- IGZO (P2/m), Si-for-Ga substitution complexed with a Zn vacancy (SiGa–VZn), Ga and Zn ordered in rows, charge 0, spin 1/2, about C1 symmetry, nucleus: O with 3 In at 2.09 to 2.10 Å, 3.07 Å from the atom with the most spin: DFT-HSE06 (remark: this charge is never the stable one) ¹⁷O hyperfine coupling (Axx + Ayy + Azz)/3 -8.13 MHz, uniaxial hyperfine constant b of the oxygen-17 nucleus (A∥ = a + 2b) -5.31 MHz, e²qQ/h for ¹⁷O 3.49 MHz, η 0.15, net unpaired spin inside the atomic Voronoi polyhedron 0.029 electrons, s-projected spin magnetization within the atom's PAW sphere 0.001 electrons
- wurtzite-phase Ga0.67Sc0.33N (0001) layer between two grounded N-terminated MoN (0001) contacts, 8 cation planes thick, ordered alloy with zigzag chains of the rarer cation, NiAs-type MoN strained to fit the film, abrupt single-domain model, planes counted from the interface that the polarization points away from: r2SCAN+rVV10 (remark: not checked against measurements; an electrode reconstructed) N(EF) in cation plane 7 0.0065 per eV per cation, N(EF) in cation plane 8 0.0079 per eV per cation
- alpha-quartz silicon dioxide, As-for-Si substitution complexed with a N-for-O substitution (AsSi–NO), charge -1, spin 1/2, about C1 symmetry, nucleus: O with 2 Si at 1.60 to 1.61 Å, 4.4 Å from the atom with the most spin: DFT-HSE06 (remark: this charge is never the stable one) PAW-sphere p spin population of the atom 0.004 electrons
- copper substituting for gallium near the interface of amorphous Al2O3 on amorphous InGaZnO4, in the amorphous InGaZnO4, 1.9 Å away from interface 1: DFT-HSE06 (remark: one site in one model; a metastable level; includes a wider rearrangement of the stack; its depth differs with its charge; this method missed its lab check) (+2/+1) charge transition level above the VBM of amorphous InGaZnO4 1.35 eV, (+1/0) charge transition level above the VBM of amorphous InGaZnO4 1.21 eV